Simulation summary

reaction Co(Me-amd)2* + H* → Co(Me-amd)* + HMe-amd* on Si-terminated CoSi2(111), HMe-amd: N,N'-dimethylacetamidine, Me-amd: N,N'-dimethylacetamidinate by r2SCAN+rVV10//rev-vdW-DF2 (remark: this method puts whole depositions too far uphill) -> ΔE of reaction with adsorbates at infinite separation -0.61 eV
the reaction Rh(acac)2* + H* → Rh(acac)* + Hacac* on Al/Rh-terminated RhAl(110), Hacac: acetylacetone (enol), acac: acetylacetonate by optB88-vdW//rev-vdW-DF2 (remark: the same calculation in rev-vdW-DF2 missed its lab check; the barrier may be far too high, as the path may not begin at the reactant's lowest pose; only an estimate, as no saddle converged) -> reaction barrier referenced to the separately adsorbed reactants 1.40 eV
TiN (100), bare, reaction Ru(tmm)(CO)3 → Ru(tmm)(CO)2* + CO* (Ru(tmm)(CO)3 = tricarbonyl(trimethylenemethane)ruthenium) at a full inhibitor layer of 1,2,4-triazole (bound by triazole → C2H2N3* + ½ H2; 5.6 per nm²), less one molecule per cell,, A = 1.78 nm², P = 10 Pa by transition-state theory on rev-vdW-DF2//r2SCAN+rVV10 (remark: not checked against measurements; a higher saddle may lie on the way; an unconfirmed saddle; its electronic state is in doubt; with estimated vibrations) -> lg(r_net / s⁻¹) per site, competing pathways excluded, T = 150 °C -16.2, lg(r_net / s⁻¹) per site, competing pathways excluded, T = 250 °C -13.6, lg(r_net / s⁻¹) per site, competing pathways excluded, T = 350 °C -11.9
gaseous HCOCl, name: formyl chloride by CCSD(T)//ωB97X-D3(BJ) -> vertical ionisation energy (VIE) 11.69 eV, adiabatic ionization energy 11.46 eV
OH-terminated amorphous SiO2 (4.1 OH nm⁻²), surface O atom (bonded to H and Si, and to Al of the adsorbate; 0.5 Å below the adsorbate-free surface's top heavy atom) beside the adsorbed product of the step O-H* + O-AlMeCl* → (O)2AlCl* + CH4 (earlier: AlMe2Cl monomer binds at O-H and loses Me as CH4), coverage 0.69 × 10¹⁴ cm⁻² by r2SCAN on r2SCAN+rVV10 geometries (remark: one small patch, and a learned potential made the glass; the surface is metastable, as it has a lower form; the product may have lower forms) -> ground-state Bader charge of O -1.50 e, Bader charge on O in the core-hole state, including the charge of the hole -0.92 e
single Mo atom on S-deficient freestanding monolayer 1H-MoS2, two neighbouring S atoms removed from the top surface by rev-vdW-DF2 on r2SCAN+rVV10 geometries (remark: not checked against measurements; from below, a trap on the path costs more to leave) -> through-sheet diffusion barrier from above, starting at the landing site 2.74 eV, Eb(bottom→top) through the sheet, referenced to the landing site 0.17 eV
silicon, C-F pair (C(i)–F(i)), charge 0, spin 1/2, about Cs symmetry, nucleus: Si with 1 C at 1.85 Å and 3 Si at 2.34 to 2.46 Å, 1.85 Å from the atom with the most spin by DD-PBE0 on HSE06 geometries (remark: sensitive to the k-mesh; the isotropic part lacks core polarization) -> ²⁹Si isotropic hyperfine coupling constant 25.6 MHz, anisotropic HF interaction constant b for ²⁹Si (defined by A∥ = a + 2b) -0.19 MHz
free-standing GeO2(101) thin film (rutile, P42/mnm, 6 cation layers), 2×1 slab model with a 46 Å² cross section, 5 H2O added to each of its two faces by PBEsol on r2SCAN+rVV10 geometries (remark: the same calculation in r2SCAN+rVV10 missed its lab check) -> surface energy γ (mean of both faces, relative to the crystal and free H2O at 0 K) -0.8 J m⁻², reaction energy per H2O taken up by the bare film (negative if exothermic) -1.386 eV
reaction CH3N(CH2)CHCHN(CH2)CH2(a) → CH3N(CH)CHCHN(CH2)CH2(a) + H(a) on δ-Ni2Si(100), Ni termination, b < a < c axis convention by optB88-vdW//rev-vdW-DF2 (remark: the same calculation in rev-vdW-DF2 missed its lab check) -> activation barrier relative to the adsorbed reactant 0.97 eV
ruthenium aluminide [Pm-3m], freestanding 1.04-nm-thick (100)-oriented thin film, thickness 7 atomic layers, two Al-terminated surfaces, T = 300 K, I ∥ [010] by PBEsol on rescaled r2SCAN geometries (remark: not checked against measurements) -> ballistic conductance per unit width for a Fermi level shift of -0.2 eV 14.8 G₀/nm, ballistic conductance per unit width for a Fermi level shift of -0.1 eV 13.3 G₀/nm, ballistic conductance per unit width for a Fermi level shift of +0.1 eV 8.99 G₀/nm, ballistic conductance per unit width for a Fermi level shift of +0.2 eV 8.40 G₀/nm
gallium nitride, Ga vacancy (V(Ga)), charge 0, spin 3/2, about C3v symmetry, nucleus: Ga with 4 N at 1.92 to 1.96 Å, 1.92 Å from the atom with the most spin, mean of 6 alike by DD-PBE0 on HSE06 geometries (remark: the isotropic part lacks core polarization) -> isotropic hyperfine parameter a(⁶⁹Ga) -29.5 MHz, Ga-69 dipolar hyperfine constant A_dip (A∥ = A_iso + 2A_dip) -0.45 MHz
underdense amorphous InGaZnO4 of density 5.53 g/cm³, Ga atom (neighbours O at 1.79, 1.85, 1.85 and 1.91 Å; nearest metal Ga at 3.13 Å; 4.39 Å from the defect) at an O vacancy (charge +1; the missing O was bonded to 1 In and 2 Ga; nearest metals Ga at 1.7 Å, In at 1.8 Å, Ga at 2.5 Å, Zn at 3.4 Å and In at 3.4 Å) by HSE06 on r2SCAN geometries (remark: not checked against measurements; a learned potential made the glass; this method's Ga and In couplings were 30 to 70% too small in two measured radicals; the isotropic part lacks core polarization; this form is never the stable one in HSE06) -> isotropic hyperfine parameter for ⁶⁹Ga 52.3 MHz, smallest-magnitude principal component of the ⁶⁹Ga HFC tensor 49.4 MHz, intermediate-magnitude principal value of the ⁶⁹Ga hyperfine tensor 49.8 MHz, principal ⁶⁹Ga hyperfine coupling constant of largest magnitude 57.8 MHz